Simulation summary

Crystal & Symmetry & Case & Method & Remark & Result \\
\hline
gas-phase oxidative addition Rh(EtCp) + GeH4 → RhH(EtCp)(GeH3) & - & - & ωB97X-D3(BJ) & a species has a lower isomer & Hirshfeld charge at the Rh center of the product 0.24 e \\
tetragonal (P42/nmc) HfO2 with Ba on 3.12% of the cation sites and W on 3.12% of the cation sites & - & stress-free, one quasi-random Hf30BaWO64 cell & GGA-PBEsol & not checked against measurements; the tetragonal cell is distorted, and is tetragonal only on average & min(a_pc, b_pc, c_pc) 5.079 Å; intermediate pseudocubic lattice constant 5.091 Å; max(a_pc, b_pc, c_pc) 5.201 Å \\
a free-standing (010) film of 6 cation layers cut from antipolar orthorhombic (Pbca) Hf0.5Zr0.5O2 & - & indexed on a 10.0 × 5.2 × 5.1 Å cell, Hf and Zr in alternate planes, with 2 × (O replaced by NH) on each face per 51 Å² cell & PBEsol on r²SCAN+rVV10 geometries & not checked against measurements & γ_surf (mean of both faces, relative to the crystal and free NH3 and H2O at 0 K) 2.2 J m⁻²; excess energy over the bulk monoclinic (P21/c) polymorph and free NH₃ and H₂O molecules at 0 K 619.4 meV per cation; parent bulk phase energy with the monoclinic (P21/c) bulk set to zero 40.9 meV per cation \\
arsenic-doped 2H-MoTe₂ (P63/mmc) at a doping level of 2.6×10²⁰ atoms/cm³ (1% Te-site substitution) & - & layered bulk crystal, periodic neutral dopants, pristine r2SCAN+rVV10 cell, no SOC & r²SCAN on r²SCAN+rVV10 geometries & the same calculation in HSE06 missed its lab check & conductivity effective mass of the undoped host with the same number of holes in the rigid-band model 1.30 mₑ; unscreened free-carrier plasma energy from rigid emptying of the undoped host's valence bands to the same hole concentration 0.524 eV \\
H interstitial in amorphous In-Ga-O (In:Ga = 2:1) & - & S3 (180-atom structural model) & r²SCAN + transition-state theory & a learned potential made the glass; not checked against measurements & ratio of proton to deuteron diffusivity at 100 °C 2.7; ratio of proton to deuteron diffusivity at 200 °C 2.1; ratio of proton to deuteron diffusivity at 300 °C 1.8 \\
ferroelectric Pca2_1 Hf₀.₅Zr₀.₅O₂(001) film sandwiched between Mo(110) electrodes under short-circuit conditions & - & 8 cation planes thick, ordered alloy, bcc Mo strained to fit the film, abrupt single-domain model, polarization counted from cubic fluorite, with Sc in place of all the outermost cations and 1/2 O removed for each outermost cation at its top interface, polarized toward the top interface, at the interface that the polarization points toward & r²SCAN+rVV10 & not checked against measurements; the film became distorted at an interface; the film reconstructed here & interplanar distance from the film's interfacial cation layer to the nearest electrode plane 2.66 Å; first-layer buckling of the electrode 0.19 Å; electrode Bader charge (half nearest the interface) -0.65 e/nm²; mean Bader charge q_Bader of the film's outermost O -1.29 e; z(outermost O) − z(outermost cations) in the film (z pointing outward) 1.27 Å \\
W(CO)₆/rutile SnO₂(110), hydroxylated (terminal OH: 4.7 nm⁻², bridging OH: 4.7 nm⁻²) & - & molecularly adsorbed at 0.78 per nm² & RPBE-D3//r²SCAN+rVV10 & not checked against measurements; depends on the slab's thickness & adsorption energy (negative if bound) -0.40 eV \\
WSe2 & - & recoiling Se atom, 2H polytype, bonded to 3 W, 150-atom cell at 0 K, at r2SCAN+rVV10's lattice, kicked about 3° off the line of one of its bonds, towards that neighbour, 3° from pointing at a bonded neighbour, 46° from the c axis, on a line that passes 0.1 Å from the W atom 2.5 Å ahead, one trajectory after a recoil of 35.7 eV & PBEsol on r²SCAN geometries & not checked against measurements & stored energy of the relaxed damage 8.70 eV \\
Si-Ge bond breaking by HF₂⁻(aq) in SiGe modeled as a SiF₃-Ge(SiH₃)₃ cluster & - & 3 added explicit waters, c(etchant) = 1 mol/L, along the associative path & ωB97M-V/SMD//B3LYP-D4 & this method missed its lab check & relative Gibbs energy of the post-reaction complex (25 °C, separated reactants as zero) -130.9 kJ mol⁻¹ \\
otherwise bare Ge(001)-(2×1) & - & reaction SnH3* → SnH2* + H* (decomposition of an adsorbed fragment; the group's H moves to a surface Ge atom that is two bonds from its site, and its Sn atom bonds to a surface Ge atom that is two bonds from its site) at the two atoms of one dimer (Ge-SnH3 and Ge-H), surface cell area 2.56 nm² & RPBE//r²SCAN+rVV10 & not checked against measurements; a state with two lone dangling bonds may have a lower, spin-polarized form & E_rxn -0.03 eV \\
the gas-phase dissociation NbCl4(OSiMe3) → NbCl4 + OSiMe3 & - & - & B2GP-PLYP-D3(BJ)//ωB97X-D3(BJ) & not checked against measurements & bond cleavage energy at 0 K 4.33 eV \\
monoclinic zirconium(IV) oxide & P2₁/c, monoclinic & Pt-for-Zr substitution, spin state with total moment 1 μB for defect charge +1 and 0 μB for defect charge 0 & HSE & the host also self-traps holes; such barriers missed their lab check, and real ones can be far lower & height of the crossing point above the initial-state minimum in the configuration coordinate diagram, hole capture at q = 0 0.00 eV; E_b (Marcus), hole capture, q = 0 0.00 eV \\
SiH₃SiH₂SiH₂ adsorbed at 0.7 iPr-DAD nm⁻² precoverage on the Si-terminated CoSi₂(111) surface & - & 1.49 nm² cell, iPr-dad: 1,4-diisopropyl-1,4-diazabutadiene & rev-vdW-DF2 & this method missed its lab check on clean surfaces; an adsorbed state may be short-lived & E_f (vs. SiH₄(g), H₂(g)) -1.18 eV \\
hexagonal gallium mononitride & - & complex of a Cd-for-Ga substitution and a Sc-for-Ga substitution, charge 0, spin 1/2, about Cs symmetry, nucleus: N with 3 Ga at 1.95 Å and 1 Cd at 2.28 Å, with the most spin & HSE & - & p-orbital spin population in the atom's PAW sphere 0.393 electrons \\
clean Si(001)-2×1 & - & band of the wag of AsH2 bonded to Si (mixed with the antisymmetric Si-C stretch of CH bonded to three Si; skeletal bend at CH bonded to three Si; one mode per cell) at the reacting site after the step AsH3(g) → AsH2* + H* (at the two atoms of one dimer (bare Si and bare C)), 2.4 nm² cell & GGA-PBEsol & the product may have lower forms; less sure, as it couples to atoms that were held & harm. freq. 557 cm-1 \\
gas-phase silylation Sc(Me-amd)Cp2 + SiH4 → Sc(SiH3)Cp2 + HMe-amd & - & HMe-amd: N,N'-dimethylacetamidine, Me-amd: N,N'-dimethylacetamidinate & ωB97X-D3(BJ) & - & entropy of reaction at 298 K and 1 bar 47.4 J/(mol K); zero-point vibrational energy contribution to the heat of reaction 9.2 kJ mol⁻¹ \\
amorphous In-Zn oxide (In:Zn = 1:5) & - & O atom (bonded to 4 Zn; 3.13 Å from the defect) at an O vacancy with one H 2.3 Å away (charge -1; as H on metal; the missing O was bonded to 1 In and 4 Zn; the metals nearest to the vacant site are Zn at 1.5 Å, Zn at 1.7 Å, Zn at 2.0 Å, Zn at 2.4 Å and In at 2.4 Å) & r²SCAN & such values missed their lab check; a learned potential made the glass; it may ionize in a larger cell; metals trap two of the electrons, and in HSE06 such forms are almost never as stable as charge +1 & ¹⁷O quadrupolar coupling constant C_Q 2.95 MHz; quadrupole asymmetry parameter η 0.85 \\
low quartz (silicon(IV) oxide) & - & complex of a S-for-O substitution and a Zr-for-Si substitution, charge +1, spin 1/2, about C1 symmetry, nucleus: O with 2 Si at 1.61 to 1.62 Å, 3.24 Å from the atom with the most spin & r²SCAN on HSE06 geometries & - & ¹⁷O nuclear quadrupole coupling e²Qq/h -5.12 MHz; Voronoi atomic spin population ρ 0.019 electrons \\
HBr adsorbate on the clean (111) surface of silver & - & molecularly adsorbed at 0.87 per nm² & r²SCAN+rVV10 & - & Bader net charge on the adsorbed molecule or its fragments -0.06 e; adsorption-induced work function change 0.06 eV \\
wurtzite zinc monoxide & - & complex of an Ag-for-Zn substitution and a Na-for-Zn substitution, charge -1, spin 1/2, about Cs symmetry, nucleus: Na with 4 O at 2.17 to 2.25 Å, part of the defect, 2.96 Å from the atom with the most spin & HSE & sensitive to the k-mesh & sodium-23 electric quadrupole coupling constant eQV_zz/h 1.60 MHz; η 0.59; Voronoi atomic spin population ρ 0.003 electrons; s-projected spin magnetization within the atom's PAW sphere -0.001 electrons \\
Ta(NtBu)(NEt2)3 adsorbed on bare bixbyite In2O3(111) & - & molecularly adsorbed at 0.56 per nm² & r²SCAN+rVV10 & - & substrate deformation energy E_def,sub 0.79 eV; deformation energy of the adsorbate 1.79 eV; E_int between the deformed adsorbate and surface -5.20 eV; nonlocal vdW term of the adsorption energy -1.42 eV \\
aqueous-phase reaction of Si(OH)₂F-OH with water that breaks the Si–O bond & - & 3 additional explicit water molecules, pure water, associative mechanism & ωB97M-V/SMD//B3LYP-D4 & this method missed its lab check & reactant-complex free energy at 25 °C, referenced to the free reactants 5.4 kJ mol⁻¹; activation free energy from the separated reactants to the first transition state (Si–O bond formation) at 25 °C 34.1 kJ mol⁻¹; ΔG for forming the first intermediate, an adduct, from the separate reactants at 25 °C 33.7 kJ mol⁻¹; Gibbs free energy change from the isolated reactants to the second transition state (involving 2 H transfers) at 25 °C 59.5 kJ mol⁻¹; second-intermediate free energy referenced to the free reactants (adduct, 25 °C) 47.5 kJ mol⁻¹; Int3 adduct free energy vs. free reactants (25 °C) 30.4 kJ mol⁻¹ \\
solid tungsten formation via WBr₅(g) + 5/2 H₂O(g) → W(s) + 5/4 O₂(g) + 5 HBr(g) & - & - & optB88-vdW//rev-vdW-DF2 & this method missed its lab check, putting depositions too far uphill & electronic energy of reaction 7.26 eV; reaction free energy at 200 °C with each gas at 1 bar 5.06 eV; reaction free energy at 300 °C with each gas at 1 bar 4.71 eV; reaction free energy at 400 °C with each gas at 1 bar 4.36 eV \\
clean Pt(111) & - & ordered monolayer of the alkyne C6H10 (R-C≡CH → RCC* + ½ H2, R = butyl), 1-molecule cell, 5 molecules/nm² & rev-vdW-DF2 & not checked against measurements & per-molecule reaction energy ΔE_r (from the uncoated surface and gaseous reactant, ΔE_r < 0 favorable) -1.51 eV; SAM formation energy per area vs the unfunctionalized surface and gas-phase precursor (favorable when negative) -7.5 eV/nm²; work function of the unfunctionalized surface 5.99 eV \\
β-Ga2O3 & C2/m & V on Ga's site, octahedral Ga site, charge +2 & HSE & - & V-O bond length (2 nearest O atoms) 1.73 Å; V–O stretching force constant for the 2 nearest O neighbors 19.6 eV/Å²; V–O distance (3rd nearest O atom) 1.87 Å; k_stretch(V–O) for the 3rd nearest O 6.3 eV/Å²; d(V–O) for the 4th nearest O atom 1.91 Å; spring constant along the line from vanadium to the 4th closest oxygen atom 4.6 eV/Å² \\
gaseous OsO2Cl & - & name: chlorodioxoosmium & binary-encounter-Bethe (BEB) theory on G0W0 levels//ωB97X-D3(BJ) & not checked against measurements & 100 eV total electron ionisation (EI) cross-section 10.9 Å²; 200 eV total electron ionisation (EI) cross-section 9.04 Å²; 500 eV total electron ionisation (EI) cross-section 5.52 Å²; 1000 eV total electron ionisation (EI) cross-section 3.40 Å² \\
wurtzite AlN & P63mc & Ca on Al's site next to Sc on Al's site, charge +1, spin 1, about Cs symmetry, nucleus: Al with 4 N at 1.85 to 1.91 Å, 1.91 Å from the atom with the most spin, mean of 2 alike & PBEsol on HSE06 geometries & - & ²⁷Al nuclear quadrupole coupling constant (NQCC) 5.01 MHz; Voronoi atomic spin population ρ -0.002 electrons \\
amorphous phase of In-Ga-Zn-O with 2:1:3 cation stoichiometry & - & Zn atom (bonded to 5 O; 2.81 Å from the defect) at interstitial H (charge +1; as a hydroxyl; nearest metals In at 2.7 Å, In at 2.8 Å, Zn at 2.8 Å, Zn at 2.8 Å and Ga at 3.1 Å) & HSE06 on r²SCAN geometries & such values missed their lab check; a learned potential made the glass; includes a lasting rearrangement of the glass & ⁶⁷Zn quadrupole coupling constant (C_Q) -24.9 MHz \\
h-boron nitride & - & complex of an O-for-N substitution and an O-for-N substitution, at the measured lattice, charge -1, spin 1/2, about C1 symmetry, nucleus: O with 2 B at 1.40 to 1.41 Å, part of the defect, 1.41 Å from the atom with the most spin & r²SCAN on HSE06 geometries & in a test radical the isotropic part was over 25% off the all-electron value & a_iso(¹⁷O) -19.7 MHz; ¹⁷O dipolar hyperfine coupling T (A∥ = a_iso + 2T) -14.2 MHz \\
tetragonal moly disilicide (MoSi₂) & I4/mmm, tetragonal & free-standing (110) slab, 2.94 nm thick,, 13 layers of atoms, upper face decorated with ordered nitrogen adatoms at an areal density of 5.6 nm⁻² & RPBE on rescaled r²SCAN geometries & - & DOS(E_F) normalised by the number of atoms in the conductor 0.170 states/(eV atom) \\
hydroxyl-covered (0001) face of alpha-Al₂O₃ bearing 15.3 bridged OH groups per square nanometre & - & O atom (bonded to W; accepting an H bond from O) of intact adsorbed WOCl4, surface coverage 0.73 nm⁻² & r²SCAN ΔSCF on r²SCAN+rVV10 geometries & its lab check passed, but had no case like this; a bond of the surface opens; less sure, as electrons probably drifted into a level that the hole pulls down & BE(O 1s) relative to E_vac of the surface prior to adsorption (single-line experimental calibration) 535.63 eV; O 1s CLS relative to the substrate component 1.39 eV; relaxation contribution to the O 1s chemical shift with respect to the substrate peak -1.22 eV \\
baddeleyite-type hafnium(IV) oxide & - & complex of a Ca-for-Hf substitution and a S-for-O substitution, charge-state-specific ground-state geometry & DD-r²SCAN & not checked against measurements & lowest eigenvalue of the elastic dipole tensor in charge state 0 (positive for lattice expansion) 14.1 eV; median of the three elastic dipole tensor eigenvalues for the defect with charge 0 (positive when the crystal tends to expand) 19.5 eV; P_1 in the 0 charge state (elastic dipole principal values ordered P_1 ≥ P_2 ≥ P_3, positive for dilatation of the crystal) 32.8 eV \\